Simulation summary

We ran r²SCAN on ordered In0.75Al0.25N (Pm) (+2% uniaxial deformation along [100]) and found that its a-axis lattice constant is 5.668 Å, its b-axis length is 3.402 Å, its c-axis lattice parameter is 5.942 Å, its ρ is 6.194 g/cc, its mean nearest-neighbour distance is 2.029 Å and its min. In–1NN distance is 2.121 Å. We ran PBEsol on InAuS3 (Cc) (-0.75% biaxial strain in the (001) plane) and found that its a-axis lattice constant is 5.836 Å, its b-axis length is 12.53 Å, its c-axis lattice parameter is 6.444 Å, its ρ is 5.936 g/cc, its mean nearest-neighbour distance is 2.398 Å and its min. S–1NN distance is 2.345 Å. When Co2PtNiGe8 (C2/m) (ε_biax = +1.6% in the (001) plane) is calculated with r²SCAN, the a-axis lattice constant is 13.64 Å, the b-axis length is 4.101 Å, the c-axis lattice parameter is 6.894 Å, the ρ is 8.342 g/cc, the mean nearest-neighbour distance is 2.440 Å and the min. Pt–1NN distance is 2.565 Å. When Ru2Ir2Cu3Al7 (P4mm) is calculated with PBE, the a-axis lattice constant is 3.019 Å, the c-axis lattice parameter is 20.75 Å, the ρ is 8.482 g/cc, the mean nearest-neighbour distance is 2.572 Å, the min. Ir–1NN distance is 2.566 Å and the longest Ir–X distance (X = first-shell neighbor) is 3.026 Å. When TlV3O2F6 (P2_1/c) is calculated with PBE+U, the a-axis lattice constant is 5.845 Å, the b-axis length is 5.177 Å, the c-axis lattice parameter is 10.83 Å and the angle between the a and c axes of the conventional cell is 98.80 deg. We ran PBEsol on Ti3V2CN4 (R3m) (at 12 GPa) and found that its a-axis lattice constant is 2.911 Å, its c-axis lattice parameter is 35.65 Å, its ρ is 5.970 g/cc, its mean nearest-neighbour distance is 2.047 Å, its min. N–1NN distance is 2.028 Å and its longest N–X distance (X = first-shell neighbor) is 2.086 Å. When TaNbO5 (Pmc2_1) (ε_biax = +1.5% in the (010) plane) is calculated with r²SCAN, the a-axis lattice constant is 3.610 Å, the b-axis length is 12.10 Å, the c-axis lattice parameter is 5.657 Å, the ρ is 4.755 g/cc, the mean nearest-neighbour distance is 1.856 Å and the min. O–1NN distance is 1.793 Å. We ran PBEsol on delta-WN (P-6m2) and found that its a-axis lattice constant is 2.847 Å, its c-axis lattice parameter is 2.878 Å, its ρ is 16.26 g/cc, its mean nearest-neighbour distance is 2.185 Å, its min. W–1NN distance is 2.185 Å and its longest W–X distance (X = first-shell neighbor) is 2.185 Å. Experimentally, it has a = 2.899, c = 2.832 Å (MoC type, hexagonal) and a density of 15940 kg/m³, or 15.94 g/cm³ (hexagonal).